DFT results

At the MEAM (force field) level, Mn2Fe5Ni (space group Imm2) shows a bulk modulus of 164 GPa.

At the SevenNet-l3i5+D3(BJ) (machine-learned potential) level, Hf2SiGeO8 (space group No. 119) shows a bulk modulus of 221 GPa.

At the r2SCAN meta-GGA level, Sr2RuZnO6 (space group I4/m) shows a bulk modulus of 149 GPa.

At the MACE-MPA-0 (machine-learned potential) level, MnCo (space group No. 62) shows a bulk modulus of 133 GPa.

According to PET-MAD-S 1.6 (machine-learned potential), Tl2Ta3S6 (space group No. 155) has a bulk modulus of 57 GPa.

At the MACE-MPA-0+D3(BJ) (machine-learned potential) level, AlCr2LuO6 (space group No. 146) (lattice parameters set to ScCr2AlO6 values) shows a bulk modulus of 245 GPa.

According to PET-MAD-S 1.6 (machine-learned potential), AuCu5Sn6 (space group C2/m) has a bulk modulus of 84 GPa.

At the r2SCAN meta-GGA level, TaRu3 (space group Pm-3m) shows a bulk modulus of 299 GPa.

According to DFT (PBEsol), NiAg2W3 (space group No. 123) has a bulk modulus of 234 GPa.

According to HSE06 hybrid DFT, Al3GaHf2 (space group No. 166) has a bulk modulus of 124 GPa.

According to PET-OMat-S (machine-learned potential), MgPdNiIn (space group F-43m) has a bulk modulus of 106 GPa.

According to DFT (PBEsol), NiPt2Zr (space group No. 139) has a bulk modulus of 228 GPa.

According to EAM (force field), Cu2Au7 (space group No. 12) has a bulk modulus of 160 GPa.

At the PET-OMat-S (machine-learned potential) level, SnPt8 (space group No. 139) shows a bulk modulus of 221 GPa.

At the SevenNet-l3i5 (machine-learned potential) level, Zn2Ta2C (space group No. 166) (lattice parameters set to Ta2Au2C values) shows a bulk modulus of 85 GPa.

At the SevenNet-l3i5 (machine-learned potential) level, Fe2Mo3 (space group No. 123) shows a bulk modulus of 204 GPa.